First-principles data

The recoil ejection of F from the surface of fluorinated Al2O3(0001) (α phase) with bridging F at 15.3 per nm² (13.18 eV recoil of the topmost F atom (2 F-Al bonds to the surface) at 50° to the outward normal, random open azimuth, 1.37 nm² supercell, 0 K, one trajectory) was studied in r²SCAN molecular dynamics, where its attractive force drawing F back to the surface after 7.28 fs equals 2.36 eV/Å, its attractive force drawing F back to the surface after 15.13 fs equals -0.06 eV/Å, its attractive force drawing F back to the surface after 23.52 fs equals 1.44 eV/Å, its attractive force drawing F back to the surface after 31.73 fs equals 1.75 eV/Å, its attractive force drawing F back to the surface after 42.78 fs equals 1.18 eV/Å and its attractive force drawing F back to the surface after 53.5 fs equals 0.67 eV/Å.
Within ωB97M-V//r²SCAN+rVV10, C2H4 on 1 ML Cl-capped Si(111) (one Cl atop each top Si) (not dissociated, surface concentration 0.87E14 cm-2) (remark: not checked against measurements) is found to have an electronic adsorption energy ΔE_ads, exothermic negative of -0.17 eV.
Within PBEsol on HSE06 geometries, an Al substitutional on Si neighboring a B substitutional on Si (AlSi–BSi) in sinoite (Si2N2O) (charge 0, spin 1, about C1 symmetry, nucleus: Si with 1 O at 1.62 Å and 3 N at 1.70 to 1.77 Å, 1.77 Å from the atom with the most spin) is found to have a Voronoi spin population of the atom of 0.004 electrons.
The reaction Nb-O + NH3 → Nb-NH2 + H-O of one molecule with one Nb-O bond in amorphous-phase Nb2O5 (for one representative 2 Å Nb–O bond, attacked Nb coordinated by 6 O, leaving O by 2 Nb, Nb–O–Nb angle 148°) was studied in PBE0-D3(BJ) on r²SCAN+rVV10 geometries (remark: not checked against measurements; a learned potential made the glass; other bonds change too; the search is unsure in glasses with a metal), where its energy of the pre-reaction complex relative to the gas-phase molecule and the bare glass equals -0.95 eV.
a regular Si atom (as a self-trapping site) near the interface of SiO2 on Si(110) (a-SiO2 side, 4.0 Å from interface 2, site with 4 O nearest neighbors) was studied in r2SCAN meta-GGA (remark: one site in one model; shallow levels aren't counted), where its charge state of lowest formation energy over the whole Si band gap equals 0.00 e.
A Ga atom (bonded to 5 O; 2.93 Å from the defect) at interstitial H (charge +1; as a hydroxyl; nearest metals In at 2.4 Å, In at 2.4 Å, In at 2.7 Å, Ga at 2.7 Å and Ga at 2.9 Å) in amorphous InGaO_x (In/Ga = 2/1) was studied in HSE06 on r²SCAN geometries (remark: such values missed their lab check; a learned potential made the glass), where its ⁷¹Ga QCC (C_Q) equals -11.2 MHz.
Within r²SCAN+rVV10, Sn at the coincidence interface of Cu(111) with two sheets of 2H-MoS2 (Γ = 1/1.04 atoms/nm², 19:12 interface supercell, twisted by 6.6°, MoS2 lattice strained -0.2% and -0.2%) (remark: the same calculation in r2SCAN missed its lab check; an idealized interface, with no sites tried inside the MoS2) is found to have a Rice-Wang change in cleavage work per impurity atom (negative when embrittling), impurity left on the Cu side of the cleaved interface of -1.61 eV and a segregation-induced change in ideal work of fracture per unit area, solute ending up on the Cu fracture surface of -0.25 J m-2.
Within rev-vdW-DF2, SiH4(a) → SiH3(a) + H(a) on Ir(111) precovered with 1.9 hexafluoroacetylacetonato ligands/nm² (1.61 nm² cell, hfac: hexafluoroacetylacetonate) (remark: not checked against measurements; it may split as it lands; a bond is so stretched that an adsorbate may be little more than its pieces; an adsorbed state may be short-lived) is found to have a reaction energy with each species adsorbed separately of -1.78 eV.